Computed values

formula; space group; case; theory; result
rhombohedral Rh3ReCa2; R-3m; -; r²SCAN; N(E) within ~0.4 eV of EF 0.535 states/eV per atom
Cd2WNbN4; P-6m2; at 10 GPa; r²SCAN; "a 3.004 Å; unit-cell edge length c 11.49 Å; density 10.31 g cm⁻³; nearest-neighbor distance averaged over all atoms 2.188 Å; minimum distance from Nb to its nearest neighbors 2.140 Å; distance from niobium to the furthest atom in its first coordination sphere 2.140 Å"
alpha-alane (AlH3); -; -; LDA; hole effective mass mh* harmonically averaged over directions 1.346 mₑ
monoclinic CrRbSe2; C2/c; -; r²SCAN; formation enthalpy -0.96 eV per atom